Calculated properties

Ta-Co-Ni compound TaCoNi2 [Amm2]; MS-B86bl; density of states within about 0.2 eV of the Fermi level: 0.390 states/eV per atom